First-principles data

At the r2SCAN meta-GGA level, a Li dopant on a Ga site adjacent to a Zn dopant on a Ga site in monoclinic gallia (most favourable atomic arrangement for each defect charge) (remark: the pair may not be bound; its two charges lie on unlike sites or axes; not checked against measurements) shows a (1-/2-) double acceptor level above the valence band of 0.68 eV, a pressure coefficient of the energy separation from the VBM up to the (-1/-2) level of -8 meV/GPa and a pressure derivative of the (-1/-2) level depth below the conduction-band minimum of 53 meV/GPa. At the r²SCAN with HSE06 band edges + a polaron self-interaction correction level, a Pt dopant on a Hf site in HZO in P21 (chemically ordered alloy) (remark: spin-orbit coupling matters here, and is left out; less sure for a partly filled d or f shell; the host's gap may be too narrow) shows a (1+/0) donor level above the valence band of 1.26 eV and a (1+/0) donor level below the conduction band of 4.45 eV. According to r2SCAN meta-GGA, a C antisite on the Si site adjacent to a C interstitial in 4H-silicon carbide (most favourable atomic arrangement for each defect charge) (remark: the spin is unsure; not checked against measurements) has a (1+/0) donor level above the valence band of 1.21 eV, a pressure coefficient of the energy separation from the VBM up to the (+1/0) level of 4 meV/GPa and a pressure derivative of the (+1/0) level depth below the conduction-band minimum of -1 meV/GPa. At the DD-r²SCAN level, a Sn dopant on a Hf site adjacent to the Cu interstitial in m-hafnium dioxide (most favourable atomic arrangement for each defect charge) (remark: not checked against measurements) shows a (1+/1-) transition level above the valence band of 4.77 eV, a pressure coefficient of the energy separation from the VBM up to the (+1/-1) level of 41 meV/GPa and a pressure derivative of the (+1/-1) level depth below the conduction-band minimum of -34 meV/GPa. At the HSE06 hybrid DFT level, Ga on a lattice site adjacent to the Fe interstitial in silicon (M_tot = 4 μ_B at q = +1, M_tot = 3 μ_B at q = 0) shows a (1+/0) donor level above the valence band of 0.24 eV and a (1+/0) donor level below the conduction band of 0.90 eV. At the DD-RSH-CAM level, a K dopant on an Al site in aluminum nitride shows a (2+/1+) double donor level above the valence band of 1.22 eV, a (2+/1+) double donor level below the conduction band of 5.18 eV, a (1+/0) donor level above the valence band of 1.86 eV, a (1+/0) donor level below the conduction band of 4.53 eV, a (0/1-) acceptor level above the valence band of 2.41 eV and a (0/1-) acceptor level below the conduction band of 3.99 eV.